TASK run on an O vacancy with added Cl near the interface of orthorhombic HfO2(100) on amorphous SiO2, 0.3 Å into the orthorhombic HfO2 from interface 1 (remark: one site in one model; includes a wider rearrangement of the stack; the same calculation in HSE06 missed its lab check) finished: E(+1/-1) − E_v, orthorhombic HfO2 = 3.93 eV